Calculated properties

G0W0 from r²SCAN (with r²SCAN's spin-orbit coupling added) predicts that AlSb (F-43m) has a calculated energy of the minimum direct gap above E$_g$ in G₀W₀ with SO coupling of 0.53 eV.